Simulation summary

gaseous SnCl4(OMe2), name: tetrachloro(dimethyl ether)tin by G0W0@ωB97X-D3(BJ)//ωB97X-D3(BJ) (remark: not checked against measurements) → binding energy of occupied level 14 counted down from the HOMO, degenerate levels counted once 17.5 eV, binding energy of occupied level 15 counted down from the HOMO, degenerate levels counted once 18.0 eV, binding energy of occupied level 16 counted down from the HOMO, degenerate levels counted once 22.4 eV, binding energy of occupied level 17 counted down from the HOMO, degenerate levels counted once 24.4 eV, binding energy of occupied level 18 counted down from the HOMO, degenerate levels counted once 24.5 eV, binding energy of occupied level 19 counted down from the HOMO, degenerate levels counted once 25.1 eV
gaseous InMe2(dmae), name: (2-dimethylaminoethoxo)dimethylindium by G0W0@ωB97X-D3(BJ)//ωB97X-D3(BJ) (remark: not checked against measurements) → binding energy of occupied level 14 counted down from the HOMO, degenerate levels counted once 17.0 eV, binding energy of occupied level 15 counted down from the HOMO, degenerate levels counted once 19.2 eV, binding energy of occupied level 16 counted down from the HOMO, degenerate levels counted once 21.1 eV, binding energy of occupied level 17 counted down from the HOMO, degenerate levels counted once 21.2 eV, binding energy of occupied level 18 counted down from the HOMO, degenerate levels counted once 23.1 eV, binding energy of occupied level 19 counted down from the HOMO, degenerate levels counted once 23.3 eV
gaseous SnH3(NiPr2), name: (diisopropylamido)trihydridotin by G0W0@ωB97X-D3(BJ)//ωB97X-D3(BJ) (remark: not checked against measurements) → binding energy of occupied level 14 counted down from the HOMO, degenerate levels counted once 16.3 eV, binding energy of occupied level 15 counted down from the HOMO, degenerate levels counted once 16.4 eV, binding energy of occupied level 16 counted down from the HOMO, degenerate levels counted once 18.9 eV, binding energy of occupied level 17 counted down from the HOMO, degenerate levels counted once 19.3 eV, binding energy of occupied level 18 counted down from the HOMO, degenerate levels counted once 22.3 eV, binding energy of occupied level 19 counted down from the HOMO, degenerate levels counted once 23.0 eV
gaseous ZnCl(O2CH), name: chloro(formato)zinc by G0W0@ωB97X-D3(BJ)//ωB97X-D3(BJ) (remark: not checked against measurements) → binding energy of occupied level 14 counted down from the HOMO, degenerate levels counted once 24.7 eV, binding energy of occupied level 15 counted down from the HOMO, degenerate levels counted once 31.3 eV, binding energy of occupied level 16 counted down from the HOMO, degenerate levels counted once 34.4 eV